{"formula": "TaFeCoPt", "sg": "Pmmm", "xc": "DFT-r2SCAN", "unscreened Drude plasma frequency ħω_p [eV]": 4.00, "energy of the lowest plasmon mode [eV]": 15.53, "solar absorptance at zero transmittance [%]": 42, "VLT (10 nm film) [%]": 10, "width of the hyperbolic region [eV]": 0.00, "mean interband ε″ (800–2500 nm)": 22}
{"formula": "tetragonal Ti4FePt5", "sg": "P4/mmm, #123", "xc": "DFT-r2SCAN", "unscreened Drude plasma frequency ħω_p [eV]": 4.77, "minimum unscreened plasma energy over polarizations [eV]": 3.26, "energy of the lowest plasmon mode [eV]": 11.58, "solar absorptance at zero transmittance [%]": 42, "VLT (10 nm film) [%]": 26, "width of the hyperbolic region [eV]": 0.00}
{"formula": "rhombohedral Sr2Mg15Zn2", "sg": "R-3m, #166", "xc": "DFT-r2SCAN", "unscreened Drude plasma frequency ħω_p [eV]": 3.81, "minimum unscreened plasma energy over polarizations [eV]": 3.52, "energy of the lowest plasmon mode [eV]": 10.33, "−ε′/ε″ (633 nm)": 1.4, "solar absorptance at zero transmittance [%]": 20, "VLT (10 nm film) [%]": 23}
{"formula": "Zr2Ta", "sg": "C2/m", "xc": "DFT-r2SCAN", "unscreened Drude plasma frequency ħω_p [eV]": 3.67, "minimum unscreened plasma energy over polarizations [eV]": 2.89, "energy of the lowest plasmon mode [eV]": 17.96, "−ε′/ε″ (633 nm)": 0.23, "solar absorptance at zero transmittance [%]": 36, "VLT (10 nm film) [%]": 23}
{"formula": "tetragonal Ag5ZnGa", "sg": "P4/mmm, #123", "xc": "DFT-r2SCAN", "unscreened Drude plasma frequency ħω_p [eV]": 8.11, "minimum unscreened plasma energy over polarizations [eV]": 7.61, "−ε′/ε″ (633 nm)": 3.3, "solar absorptance at zero transmittance [%]": 13, "VLT (10 nm film) [%]": 44, "width of the hyperbolic region [eV]": 0.00}
{"formula": "orthorhombic Y2Ir3Si5", "sg": "Ibam, #72", "xc": "DFT-r2SCAN", "unscreened Drude plasma frequency ħω_p [eV]": 2.57, "minimum unscreened plasma energy over polarizations [eV]": 2.31, "energy of the lowest plasmon mode [eV]": 20.15, "solar absorptance at zero transmittance [%]": 51, "VLT (10 nm film) [%]": 37, "width of the hyperbolic region [eV]": 0.00}
{"formula": "cubic Y6Zn23", "sg": "Fm-3m, #225", "xc": "DFT-r2SCAN", "unscreened Drude plasma frequency ħω_p [eV]": 3.34, "energy of the lowest plasmon mode [eV]": 12.78, "−ε′/ε″ (633 nm)": 0.12, "solar absorptance at zero transmittance [%]": 38, "VLT (10 nm film) [%]": 19, "mean interband ε″ (800–2500 nm)": 44}
{"formula": "Sc4InS2", "sg": "Cmcm", "xc": "DFT-r2SCAN", "unscreened Drude plasma frequency ħω_p [eV]": 2.71, "minimum unscreened plasma energy over polarizations [eV]": 1.84, "energy of the lowest plasmon mode [eV]": 12.65, "solar absorptance at zero transmittance [%]": 50, "VLT (10 nm film) [%]": 34, "width of the hyperbolic region [eV]": 0.00}
{"formula": "tetragonal NbNiZn2", "sg": "P4/mmm, #123", "xc": "DFT-r2SCAN", "unscreened Drude plasma frequency ħω_p [eV]": 5.57, "minimum unscreened plasma energy over polarizations [eV]": 5.11, "energy of the lowest plasmon mode [eV]": 17.04, "solar absorptance at zero transmittance [%]": 40, "VLT (10 nm film) [%]": 29, "width of the hyperbolic region [eV]": 0.00}
{"formula": "tetragonal TiNbCu", "sg": "P4/nmm, #129", "xc": "DFT-r2SCAN", "unscreened Drude plasma frequency ħω_p [eV]": 5.18, "minimum unscreened plasma energy over polarizations [eV]": 3.66, "energy of the lowest plasmon mode [eV]": 12.20, "−ε′/ε″ (633 nm)": 0.20, "solar absorptance at zero transmittance [%]": 37, "VLT (10 nm film) [%]": 19}
{"formula": "hexagonal Ti8C3N", "sg": "P63mc, #186", "xc": "DFT-r2SCAN", "unscreened Drude plasma frequency ħω_p [eV]": 1.76, "minimum unscreened plasma energy over polarizations [eV]": 1.58, "energy of the lowest plasmon mode [eV]": 17.14, "−ε′/ε″ (633 nm)": 0.07, "solar absorptance at zero transmittance [%]": 47, "VLT (10 nm film) [%]": 33}
{"formula": "TaFe4Sn", "sg": "F-43m", "xc": "DFT-r2SCAN", "unscreened Drude plasma frequency ħω_p [eV]": 1.52, "energy of the lowest plasmon mode [eV]": 18.65, "solar absorptance at zero transmittance [%]": 40, "VLT (10 nm film) [%]": 17, "mean interband ε″ (800–2500 nm)": 49}
{"formula": "rhombohedral Mg2Rh3In2", "sg": "R-3m, #166", "xc": "DFT-r2SCAN", "unscreened Drude plasma frequency ħω_p [eV]": 4.91, "minimum unscreened plasma energy over polarizations [eV]": 4.61, "energy of the lowest plasmon mode [eV]": 11.98, "−ε′/ε″ (633 nm)": 0.57, "solar absorptance at zero transmittance [%]": 38, "VLT (10 nm film) [%]": 36}
{"formula": "HfIrPt2", "sg": "P4/mmm", "xc": "DFT-r2SCAN", "unscreened Drude plasma frequency ħω_p [eV]": 4.59, "minimum unscreened plasma energy over polarizations [eV]": 4.33, "energy of the lowest plasmon mode [eV]": 9.99, "solar absorptance at zero transmittance [%]": 46, "VLT (10 nm film) [%]": 21, "width of the hyperbolic region [eV]": 0.00}
{"formula": "Ta3MnGa2C2", "sg": "P3m1", "xc": "DFT-r2SCAN", "unscreened Drude plasma frequency ħω_p [eV]": 3.79, "minimum unscreened plasma energy over polarizations [eV]": 2.39, "energy of the lowest plasmon mode [eV]": 21.06, "solar absorptance at zero transmittance [%]": 46, "VLT (10 nm film) [%]": 25, "width of the hyperbolic region [eV]": 0.00}
{"formula": "tetragonal LiAcAgGe2", "sg": "I-4m2, #119", "xc": "DFT-r2SCAN", "unscreened Drude plasma frequency ħω_p [eV]": 4.01, "minimum unscreened plasma energy over polarizations [eV]": 3.79, "energy of the lowest plasmon mode [eV]": 13.33, "solar absorptance at zero transmittance [%]": 51, "VLT (10 nm film) [%]": 36, "width of the hyperbolic region [eV]": 0.00}